Calculated properties

compound, symmetry, method, result
rhombohedral RaAl2O(BO3)2, #155, DFT-r2SCAN, electron eff. mass (ab plane) 0.53 m0; electron mass parallel to the c-axis 0.49 m0
orthorhombic Cs3CoI5, #62, r2SCAN+U+rVV10, effective mass of electrons along the crystallographic b axis 18 m0